{"formula": "monoclinic LiCdCoF₆", "sg": "No. 15", "xc": "r2SCAN+U", "hole mass (at 21° from [10−1]) [m_e]": 2.2, "hole mass (at 13° from [101]) [m_e]": 6.4, "hole mass (along b) [m_e]": 14}